{"formula": "TlHfS₂F(1 0 0) surface", "sg": "P2₁/m, no. 11", "case": "15.0 Å film", "xc": "r2SCAN", "surface energy [J/m2]": 0.16}
{"formula": "LuPb2", "sg": "I4/mmm", "case": "(100) surface, 9.6 Å film", "xc": "LDA (VWN)", "remark": "doubtful: it includes the strain energy of another functional's geometry", "surface energy [J/m2]": 0.92}
{"formula": "ZrNi₂Si(101̄0) surface", "sg": "P6₃/mmc, no. 194", "case": "3.4 Å film", "xc": "PBEsol", "surface energy [J/m2]": 2.80}
{"formula": "MgPd₂Sb(1 1 0) surface", "sg": "Fm3̄m, no. 225", "case": "4.6 Å film", "xc": "LDA", "remark": "doubtful: it includes the strain energy of another functional's geometry", "surface energy [J/m2]": 0.94}
{"formula": "Ti₂In₅(1 0 0) surface", "sg": "P4/mbm, no. 127", "case": "9.9 Å film", "xc": "HSEsol", "remark": "doubtful: it includes the strain energy of another functional's geometry", "surface energy [J/m2]": 1.32}
{"formula": "Pd5Se4", "sg": "P21/c", "case": "(010) surface, 4.6 Å film", "xc": "PET-OMAD-S (machine-learned potential)", "surface energy [J/m2]": 0.78}
{"formula": "Pt₃Pd₂Zn₄(0001) surface", "sg": "P3̄m1, no. 164", "case": "8.0 Å film", "xc": "BLYP", "remark": "doubtful: it includes the strain energy of another functional's geometry", "surface energy [J/m2]": 1.04}
{"formula": "CsBeF₃(0 0 1) surface", "sg": "P2₁2₁2₁, no. 19", "case": "12.9 Å film", "xc": "r²SCAN-L", "remark": "doubtful: it includes the strain energy of another functional's geometry", "surface energy [J/m2]": 0.14}
{"formula": "La₅CS₄(1 1 0) surface", "sg": "I4/m, no. 87", "case": "6.4 Å film", "xc": "MACE-MPA-0 (machine-learned potential)", "surface energy [J/m2]": 0.71}
{"formula": "PbCdZn₂Se₄(1 0 0) surface", "sg": "I4̄, no. 82", "case": "9.2 Å film", "xc": "r2SCAN", "surface energy [J/m2]": 0.31}
{"formula": "Mg₂Au₃Cu(0 1 0) surface", "sg": "Cmmm, no. 65", "case": "6.7 Å film", "xc": "MS-B86bl", "remark": "doubtful: it includes the strain energy of another functional's geometry", "surface energy [J/m2]": 0.93}
{"formula": "Sc₃Cu₄Si₂(101̄0) surface", "sg": "P6̄2m, no. 189", "case": "21.9 Å film", "xc": "WC", "remark": "doubtful: it includes the strain energy of another functional's geometry", "surface energy [J/m2]": 2.10}
{"formula": "Mg₃IrCu(0 1 0) surface", "sg": "Cmcm, no. 63", "case": "16.4 Å film", "xc": "HSE06", "remark": "doubtful: it includes the strain energy of another functional's geometry", "surface energy [J/m2]": 0.53}
{"formula": "Pt₂PdNi₆(1 0 0) surface", "sg": "P4₂/mnm, no. 136", "case": "7.7 Å film", "xc": "PBEsol", "surface energy [J/m2]": 2.57}
{"formula": "TiAu₂(1 0 1) surface", "sg": "I4/mmm, no. 139", "case": "6.3 Å film", "xc": "r²SCAN+D3(BJ)-ATM", "surface energy [J/m2]": 2.10}
{"formula": "Y₃MnAl₃Si₂(101̄0) surface", "sg": "P6̄2m, no. 189", "case": "11.8 Å film", "xc": "HSE03", "remark": "not the ground state; doubtful: it includes the strain energy of another functional's geometry", "surface energy [J/m2]": 1.36}
{"formula": "Sc₄CoPd₂Zn(101̄0) surface", "sg": "R3̄m, no. 166", "case": "4.0 Å film", "xc": "PBEsol", "surface energy [J/m2]": 1.55}
{"formula": "BaB6", "sg": "Pm-3m", "case": "(311) surface, 3.8 Å film", "xc": "PET-OMat-S (machine-learned potential)", "surface energy [J/m2]": 1.72}
{"formula": "KAg₂(101̄0) surface", "sg": "P6₃/mmc, no. 194", "case": "14.9 Å film", "xc": "LDA", "remark": "doubtful: it includes the strain energy of another functional's geometry", "surface energy [J/m2]": 0.63}
{"formula": "Au5Ag4Zn4", "sg": "I4/m", "case": "(110) surface, 14.2 Å film", "xc": "r2SCAN", "surface energy [J/m2]": 1.05}
{"formula": "TaPtZn₂(1 1 0) surface", "sg": "P4mm, no. 99", "case": "6.0 Å film", "xc": "r2SCAN", "surface energy [J/m2]": 1.85}
{"formula": "CeCoC₂(0 1 0) surface", "sg": "Cc, no. 9", "case": "13.0 Å film", "xc": "HSE06", "remark": "doubtful: it includes the strain energy of another functional's geometry", "surface energy [J/m2]": 1.47}
{"formula": "ZrWGe", "sg": "Pnma", "case": "(100) surface, 14.0 Å film", "xc": "HSE06", "remark": "doubtful: it includes the strain energy of another functional's geometry", "surface energy [J/m2]": 3.13}
{"formula": "KPbBi", "sg": "P63mc", "case": "(10-10) surface, 12.1 Å film", "xc": "r2SCAN", "surface energy [J/m2]": 0.52}
{"formula": "TlAlPo₂(1 0 0) surface", "sg": "I4/mcm, no. 140", "case": "8.6 Å film", "xc": "SCAN+rVV10", "remark": "doubtful: it includes the strain energy of another functional's geometry", "surface energy [J/m2]": 0.28}
{"formula": "MnFeNi2", "sg": "R3m", "case": "(11-20) surface, 3.7 Å film", "xc": "r2SCAN", "surface energy [J/m2]": 2.08}
{"formula": "Ir6Al2B", "sg": "Fm-3m", "case": "(111) surface, 13.6 Å film", "xc": "vdW-DF-cx", "remark": "doubtful: it includes the strain energy of another functional's geometry", "surface energy [J/m2]": 2.84}
{"formula": "Cu2AlBSe4", "sg": "I-4", "case": "(100) surface, 13.4 Å film", "xc": "r2SCAN", "surface energy [J/m2]": 0.90}
{"formula": "CoPd₃Ni₄(1 0 0) surface", "sg": "I4/mmm, no. 139", "case": "3.7 Å film", "xc": "PBEsol", "surface energy [J/m2]": 2.18}
{"formula": "Heusler ErAg₂In(1 1 0) surface", "case": "7.3 Å film", "xc": "r2SCAN", "surface energy [J/m2]": 1.03}
{"formula": "HfCoSi", "sg": "Pnma", "case": "(010) surface, 9.5 Å film", "xc": "PBEsol", "surface energy [J/m2]": 2.77}
{"formula": "Mg2CdZnO4", "sg": "I-42m", "case": "(100) surface, 11.8 Å film", "xc": "r2SCAN", "surface energy [J/m2]": 2.57}